Simulation summary

When ZrGeSi2O8 (P3, No. 143) is calculated with PBE0@PBE, the calculated minimum direct energy gap is 7.287 eV. We ran PBEsol+D3(BJ) on rock salt strontium sulfide (+3% uniaxial strain along [001]) and found that its calculated minimum direct energy gap is 2.692 eV. In experiments on unstrained SrS (NaCl structure, Fm-3m), the smallest direct gap is 4.83 eV (2 K, at X). We ran HSEsol on BaZn2CTe (P3m1, No. 156) and found that its calculated minimum direct energy gap is 0.711 eV. We ran PBEsol0 on zinc blende boron arsenide (at 4 GPa) and found that its calculated minimum direct energy gap is 4.864 eV. Measurements on BAs (F-43m) at ambient pressure find a smallest direct gap of 4.12 eV (298 K, ellipsometry). When Si2GeN4 (P2_1/m, No. 11) (+2.4% biaxial strain in the (100) plane) is calculated with HSE06@PBE, the calculated minimum direct energy gap is 4.948 eV. We ran PBE on YAl7N8 (P3m1, No. 156) and found that its calculated minimum direct energy gap is 2.659 eV. We ran HSE06+D3(BJ) on wurtzite cadmium selenide and found that its calculated minimum direct energy gap is 1.644 eV. In the lab, it shows a band gap of 1.7 eV (bulk). When cubic sodium selenoantimonate (+2.4% biaxial strain in the (001) plane, other dimensions held) is calculated with PBE+D3(BJ), the calculated minimum direct energy gap is 0.911 eV.